We ran a learned potential, at 300 K with vibrations, on a structure that the potential relaxed and DFT didn't on double perovskite LiBa2ReO6 (Fm-3m) and found that its volume at 300 K with vibrations by a learned potential is 13.36 Å³ per atom.
When CdP2 (Pna2_1) is calculated with r2SCAN meta-GGA, the net moment is 0.00 μB per atom.
We ran r2SCAN+rVV10 on the (110) face of HfPt8 (I4/mmm) and found that its surface energy is 2.31 J/m².
When Heusler Co2MnGa (Fm-3m) is calculated with DFT (PBEsol), the phonon-limited resistivity at 300 K along the best direction is 28.22 μΩ cm.
We ran r2SCAN+D4 on NeP2 (P-3m1) and found that its density is 1.99 g/cm³ and its energy above competing phases is 65 meV/atom.
When RbY3Te4 (P6_3/mmc) is calculated with r2SCAN+rVV10, from the optical spectrum, the plasma energy of the free electrons is 2.79 eV.
We ran G₀W₀@r2SCAN on rutile TiO2 (P4_2/mnm) and found that its theoretical least direct gap by G0W0 with spin-orbit coupling is 3.39 eV and its theoretical excess of the least direct gap over the band gap by G0W0 with spin-orbit coupling is 0.00 eV.
We ran Meep, on r2SCAN+U with the gap of HSE06 on KVO2(SO4) (P21/c) and found that its wire-grid extinction ratio at 193 nm is 15.4 dB and its wire-grid transmittance at 193 nm is 43 %.
When GaCrO3 (C2/m) is calculated with r2SCAN meta-GGA, the largest atomic moment is 2.41 μB, the magnetisation is 0.00 T and the lead of parallel spins over the best other order is -4 meV per magnetic atom.
When Sc2Ni3B6 (Cmmm) is calculated with r2SCAN meta-GGA, the volume is 9.6 Å³ per atom.
We ran r2SCAN+rVV10 on Ca2HgCdSe4 (I-42m) and found that its lattice thermal conductivity in its best direction at 300 K by the Boltzmann equation in r2SCAN is 0.97 W/(m K).
When ZrAu3 (Pmmn) is calculated with r2SCAN meta-GGA, the net moment is 0.00 μB per atom.
When CuAlSiSe4 (I-4) is calculated with r2SCAN+rVV10, the bulk modulus is 49 GPa.
We ran r2SCAN meta-GGA on Sc6Se5 (C2/m) and found that its volume is 21.3 Å³ per atom.
We ran HSE06 hybrid DFT on ScInO3 (P6_3cm) and found that its energy of formation is -2.56 eV per atom.
We ran r2SCAN meta-GGA on Pr2Ni2In (P4/mbm) (remark: 4f moments left out) and found that its net moment is 0.00 μB per atom.